Simulation summary

Al₄Cu₅Co [P3m1] by r2SCAN => D(E) averaged from about 0.2 eV below to about 0.2 eV above EF 0.376 states/eV per atom, spin polarization near EF -23.98 %, largest on-site spin moment 2.040 μB
AgAuCl₅ [C2/m] by SG4 (remark: doubtful: the cells may differ in a second way, such as a distortion that only some of them made, so their differences needn't come from the stated change) => D(E) averaged from about 0.2 eV below to about 0.2 eV above EF 0.196 states/eV per atom
Zr2CoPtCu2Sn2 [P-4m2] by PBEsol+SOC => D(E) averaged from about 0.2 eV below to about 0.2 eV above EF 0.301 states/eV per atom
Al₅NiCo₂Ir₂ [C2/m] by r2SCAN => D(E) averaged from about 0.2 eV below to about 0.2 eV above EF 0.229 states/eV per atom, spin polarization near EF 38.14 %, largest on-site spin moment 0.926 μB
InB3NP3 [Pm] by LDA => D(E) averaged from about 0.2 eV below to about 0.2 eV above EF 0.206 states/eV per atom
Ni2In3 [P-3m1], +1.5% uniaxial strain along [11-20], other dimensions held by r2SCAN => D(E) averaged from about 0.2 eV below to about 0.2 eV above EF 0.323 states/eV per atom, E(ε) − E(0) 2.050 meV atom⁻¹, tension-positive uniaxial stress 2.462 GPa
Co₄FeMn₃ [P4/mmm] by PBEsol => D(E) averaged from about 0.2 eV below to about 0.2 eV above EF 0.775 states/eV per atom, spin polarization near EF 70.54 %, largest on-site spin moment 2.826 μB, spin-orbit-induced magnetic anisotropy energy (positive for an easy axis) -0.003 meV atom⁻¹, Ku -0.051 MJ/m³, M_orb for the most magnetic atomic species 0.012 μB
TaMo₂TiSi₄ [Pmm2] by sX-LDA (remark: doubtful) => D(E) averaged from about 0.2 eV below to about 0.2 eV above EF 0.311 states/eV per atom
HfZr3N4 [C2/m], +1.5% uniaxial strain along [100] by SCAN => D(E) averaged from about 0.2 eV below to about 0.2 eV above EF 0.307 states/eV per atom
Al₂PtRh [Fm3̄m], cell parameters taken from RhNiAl₂ by PBEsol => D(E) averaged from about 0.2 eV below to about 0.2 eV above EF 0.610 states/eV per atom, mean magnitude of the group velocity on the Fermi surface 4.927 10⁵ m/s, C11 264.8 GPa, C12 325.8 GPa, C44 147.6 GPa
PdCo [R3̄m], under 12 GPa by PBEsol+SOC => D(E) averaged from about 0.2 eV below to about 0.2 eV above EF 1.006 states/eV per atom, largest on-site spin moment 1.835 μB, maximum magnitude of the site-projected orbital moment 0.092 μB; vs experimental value: PdCo (phase not stated) at ambient pressure: ordered moment = 2 μB (for Co, neutron diffraction)
BiMgF₆ [C2/m] by rev-vdW-DF2 => D(E) averaged from about 0.2 eV below to about 0.2 eV above EF 0.540 states/eV per atom
Ru3Mo4 [I4/mmm] by r²SCAN+D3(BJ)-ATM+SOC => D(E) averaged from about 0.2 eV below to about 0.2 eV above EF 1.167 states/eV per atom
MoTaN [P4/nmm], under 1.5 GPa by BEEF-vdW => D(E) averaged from about 0.2 eV below to about 0.2 eV above EF 0.272 states/eV per atom
Rh₅Pd₃Mo [Imm2] by AM05 => D(E) averaged from about 0.2 eV below to about 0.2 eV above EF 1.041 states/eV per atom
ZrCo₂Si₂ [I4/mmm], +3% biaxial strain parallel to (100) by PBEsol => D(E) averaged from about 0.2 eV below to about 0.2 eV above EF 0.522 states/eV per atom, E(ε) − E(0) 24.58 meV atom⁻¹, mean in-plane normal stress in the tension-positive convention 9.565 GPa